Calculated properties

1. trigonal ordered Mg₀.₅Zn₀.₅Se (P3m1), ordered, space group P3m1, 38% unlike pairs: PET-MAD-S 1.6+D3(BJ) (machine-learned potential) volume per atom 24.1 Å³/atom
2. monoclinic TiHfPbCaO₆ (Pm), pressurized to 6 GPa: r2SCAN calculated E_gap 2.69 eV
3. GaIn2BN4 (Pm): PET-OMat-S (machine-learned potential) volume per atom 12.4 Å³/atom
4. rhombohedral VLiSe₂ (R3̄m), pressurized to 4 GPa: PBEsol net magnetization 0.50 μB/atom